Simulation summary

## a-SiO2 with a free-OH surface coverage of 1.4 groups/nm², etch step (*O)3Si(OH) + HF(g) + NH3(g) → (*O)3SiF + H2O(g) + NH3(g) (HF replacing OH, with NH3 as the proton's relay), at the Si that starts bonded to O at 1.62, O at 1.63, O at 1.65 and O at 1.66 Å, whose 1.62 Å bond breaks, 1.45 nm² cell
r2SCAN+rVV10 results
remark: one patch of a glass that a learned potential made; one site of one small amorphous model; the surface is metastable, as it has a lower form
change in zero-point energy from the adsorbed reactant to the transition state: 0.00 eV
ΔZPE (separated reactants → TS): 0.18 eV
ZPVE correction to ΔE_coads of the two molecules in the pre-reaction state: 0.17 eV
ΔZPE of reaction (isolated reactants to isolated products): 0.02 eV